crystal  system  functional  remark  a_iso(⁶⁷Zn) [MHz]  smallest-magnitude ⁶⁷Zn A-tensor principal component [MHz]  ⁶⁷Zn hyperfine tensor eigenvalue of second-largest magnitude [MHz]  zinc-67 principal hyperfine parameter A of largest magnitude [MHz]
low-density amorphous InGaZnO4 (5.53 g/cm³)  Zn atom (neighbours O at 1.91, 1.92 and 2.01 Å; H at 1.77 Å; nearest metal Zn at 3.13 Å; 1.77 Å from the defect) at an O vacancy holding two H (charge +1; as two H on metals; the missing O was bonded to 1 Ga and 2 Zn; nearest metals Zn at 1.8 Å, Ga at 2.2 Å, Zn at 2.5 Å, Zn at 3.3 Å and Ga at 3.7 Å)  HSE06 on r2SCAN geometries  a learned potential made the glass; the structure isn't a minimum in HSE06; the isotropic part lacks core polarization; this form is never the stable one in HSE06  -44.0  -29.9  -46.0  -56.1